With HSE06 hybrid DFT, we obtain for the Se_O defect in InGaZnO4 (P2/m) (with its cations ordered, in its lowest form at each charge) (remark: not checked against measurements) a P_min (q = +2, E_F at VBM), lowest principal value of the elastic dipole tensor P_ij (P > 0 for expansion) of 16.1 eV, an intermediate principal component of the defect elastic dipole in charge state +2, Fermi energy at the valence-band maximum, positive for a defect that expands the host of 19.2 eV and a largest eigenvalue of the defect force-dipole tensor at charge +2, with the Fermi level at the valence band edge (positive when the defect expands the lattice) of 35.2 eV. With r2SCAN molecular dynamics, we obtain for one impact of a neutral 15 eV Ar atom on (100)-oriented Si slab with a 2×1 reconstruction and every dimer atom singly terminated by Br (incident along the normal, aimed at a point 0.1 Å from the middle of the widest gap between the top atoms, on a line that passes 1.90 Å from Si 1.2 Å below the top and 0.15 Å from Si 2.5 Å below the top, slab at 0 K, at the moment of the greatest force on the projectile) (remark: the total energy wasn't well conserved; one trajectory, not a mean) an E_kin of the projectile of 3.54 eV. With LDA on r2SCAN+rVV10 geometries, we obtain for a free-standing (001) film of 3 cation layers cut from polar orthorhombic (Pca21) Hf0.5Zr0.5O2 (polar axis c, Hf and Zr in alternate planes, 1×2 cell, with 1 × (O²⁻ added on the positive face and O²⁻ taken off on the negative face) per 53 Å² cell, faces named by its polarization as cut) (remark: not checked against measurements) a bulk energy of the parent phase with respect to monoclinic P21/c bulk of 43.9 meV per cation. Calculations on the reaction Ta(NMe2)5 → Ta(NMe2)4* + NMe2* (Ta(NMe2)5 = pentakis(dimethylamido)tantalum) at a full inhibitor layer of aniline (bound by aniline → C6H6N* + ½ H2; 1.9 per nm²) on bare Ru(0001) (1.57 nm² cell) with rev-vdW-DF2//r2SCAN+rVV10 (remark: not checked against measurements) yield a transition-state energy relative to the separated reactants of 1.09 eV, an activation barrier from the adsorbed state of 2.00 eV and an increase in TS energy caused by the inhibitor, relative to the uninhibited surface, each at its best site of 2.69 eV. With transition-state theory on r2SCAN+rVV10, we obtain for the reaction PhPO3H2 → C6H6O3P* + H* (by O-H scission, opening one of the surface's Si-O bonds; PhPO3H2 = phenylphosphonic acid) on amorphous SiO2 with 4.1 OH per nm² (1.45 nm² cell, gas at 10 Pa) (remark: this method missed its lab check on sticking probabilities; one patch of a glass that a learned potential made; the slab has a lower form; with estimated vibrations) a log₁₀ of the Arrhenius prefactor for the surface reaction starting from the adsorbed state, in s⁻¹, at 250 °C of 12.4 and a log10 of the forward rate constant from the adsorbed state (s⁻¹) at 250 °C of 1.1. With PBEsol ΔSCF on r2SCAN+rVV10 geometries, we obtain for an O atom (in O2; bonded to O, and to Ge of the surface) of reacted O3 (split into O (on Si) and O2 (on Ge and Si)) on Si0.5Ge0.5(100)-(2×1):H with one H per dimer atom (coverage 0.82 per nm²) (remark: not checked against measurements; one random arrangement of the alloy; other products may be lower; less sure, as electrons probably drifted into a level that the hole pulls down) an O 1s binding energy shift relative to O bonded to O in gas-phase O3 of -5.01 eV. Calculations on substitutional Ni on Ti sites at the (011) twin boundary of C54-TiSi2 (substituting on the most open Ti site, one solute atom per 1.13 nm², with a the shortest axis and c the longest) with r2SCAN meta-GGA (remark: not checked against measurements) yield a solute segregation energy, referenced to a substitutional site in bulk TiSi2 (negative values favour segregation) of -0.10 eV. Calculations on the gas-phase dissociation Nb(vinyl)Cl4⁻ → Nb(vinyl)Cl3⁻ + Cl with ωB97M-V//ωB97X-D3(BJ) (remark: not checked against measurements) yield a fragmentation energy at 0 K of 3.69 eV. Calculations on gaseous Hf(MeCp)2(OMe)⁻ (singlet, anion of: methoxobis(methylcyclopentadienyl)hafnium) with ωB97X-D3(BJ) (remark: more diffuse functions might bind the anion more) yield a Hirshfeld charge on Hf of 0.34 e, a least positive Hirshfeld charge on one methylcyclopentadienyl ligand of -0.51 e, a most positive Hirshfeld charge on one methylcyclopentadienyl ligand of -0.49 e and a Hirshfeld charge on the methoxy ligand of -0.34 e. With HSE06 hybrid DFT, we obtain for 2H-WSe2 (monolayer, free-standing), defect: CH3_Se (remark: the same atoms are lower as another defect; such sites, shapes and spins missed their lab check) a net magnetic moment from spin at q = +1 of 0.0 Bohr magnetons, a net magnetic moment from spin at q = 0 of 1 Bohr magnetons and a net magnetic moment from spin at q = -1 of 0.0 Bohr magnetons. With RPBE on rescaled rev-vdW-DF2 geometries, we obtain for S in place of one Si atom 0.6 Å below the Ni-terminated δ-Ni2Si(100) surface (axes b < a < c, S relaxes off the site) (remark: the same calculation in rev-vdW-DF2 missed its lab check on pure metals) an E_seg (vs. equivalent site 3.5 Å deep, negative when this site is preferred) of -2.16 eV. Calculations on the reaction N-H* + Hf(NMe2)4 → N-Hf(NMe2)3* + HNMe2 (Hf(NMe2)4 = tetrakis(dimethylamido)hafnium) at a full inhibitor layer of HCOOH (bound by HCOOH + NH2* → CHO2* + NH3; 4.3 per nm²), less one molecule per cell, on amorphous Si3N4 with 4.3 NH2 and 4.3 NH per nm² (1.16 nm² cell, gas at 10 Pa) with transition-state theory on ωB97M-V//r2SCAN+rVV10 (remark: not checked against measurements; an unconfirmed saddle; its edge-sharing tetrahedra may be unusually reactive; one patch of a glass that a learned potential made; the slab has a lower form; with estimated vibrations) yield an Arrhenius activation energy of the reaction from the adsorbed state at 250 °C of 0.67 eV, a log10 of the forward rate constant from the adsorbed state (s⁻¹) at 250 °C of 6.6, a decadic logarithm of the reverse reaction rate constant, k in s⁻¹, at 250 °C of 7.9 and a log10 of the reactive sticking probability at 250 °C of -4.9.